DFT results

Q: What does DFT (PBEsol) give for monoclinic CoFe (No. 11)?
A: The formation enthalpy is 0.02 eV per atom.

Q: What does r2SCAN meta-GGA give for tetragonal Ru4HfTiSi4 (No. 123)?
A: The formation enthalpy is -0.68 eV per atom.

Task: estimate the PBE+U result for rhombohedral CaLa2VO6 (No. 148).
Answer: formation enthalpy -3.39 eV per atom

Task: estimate the DFT-LDA result for tetragonal PtNiAl4 (No. 97) (remark: doubtful: it includes the strain energy of another functional's geometry).
Answer: formation enthalpy -0.59 eV per atom